| Crystal | Space group | Functional | Remark | Net magnetic moment [μB per atom] |
|---|---|---|---|---|
| L12 Pd₃Au | - | r²SCAN | the magnetic order is undecided | 0.2 |
| KAgSb | P4/nmm | r²SCAN | - | 0.0 |
| zirconium(III) chloride | C2/m | HSE06+D3 | - | 0.0 |
| Co₃OsSb₁₂ | R-3 | r²SCAN | - | 0.0 |
| KAgO₂ | Cmcm | r²SCAN | - | 0.0 |
| InI₂Br | I4/mmm | r2SCAN+rVV10 | - | 0.0 |
| TlCaI₃ | Cmcm | r2SCAN+rVV10 | - | 0.0 |
| Ca₂MgPd₃ | R-3m | r²SCAN | - | 0.0 |
| CaRh₄Si₆ | P-6m2 | r²SCAN | - | 0.0 |
| Na₂Au₃Ge | R-3m | r²SCAN | - | 0.0 |
| AcRh₂ | Fd-3m | PBEsol | - | 0.0 |
| NaCuSe | P4/nmm | r²SCAN | - | 0.0 |
| Rb6Zn2Te7 | Cmmm | r2SCAN+rVV10 | - | 0.0 |
| NaYGeSe4 | P21 | r²SCAN | - | 0.0 |
| gamma-MnO2 | C2/m | HSE06 | - | 0.3 |
| Rh2IrZnAl2 | P4/mmm | r²SCAN | - | 0.0 |
| thallium bismuth ditelluride | R-3m | r2SCAN+rVV10 | - | 0.0 |
| Li₂AgP | P6₃/mmc | HSE06 | - | 0.0 |
| SrPt₂Cd₄ | P4₂/mnm | r²SCAN | - | 0.0 |
| Mg2RhIn2 | I4/mmm | r²SCAN | - | 0.0 |
| antiperovskite Sm₃SnC | - | PBEsol | 4f moments left out | 0.0 |
| ordered SbOBr₀.₅Cl₀.₅ | P-1 | r²SCAN | - | 0.0 |
| CaYbF₄ | P4/nmm | r²SCAN | - | 0.0 |
| YAlS₃ | Ama2 | r2SCAN+rVV10 | - | 0.0 |